Calculations on NH₃ on the 0.25 ML fcc-O (2×2) precovered Ir(111) surface (coverage 0.98 per nm², intact) with RPBE yield a shortest N_ads–Ir_surf bond distance of 2.18 Å.